Computed values

Crystal  Case  Theory  Remark  ΔBE(Ru 3d5/2) vs. the substrate peak [eV]
clean RuAl(110) surface  surface Ru atom (bonded to H, 6 Al and 4 Ru; level with the adsorbate-free surface's top heavy atom; one of 3 alike) beside reacted SiH3(NEt2) (split into C4H11NSi (on Al and Ru) and 2 × H (on Ru)), surface coverage 1.00 nm⁻²  RPBE ΔSCF on r2SCAN+rVV10 geometries  its lab check passed, but had no case like this; other products may be lower  -0.03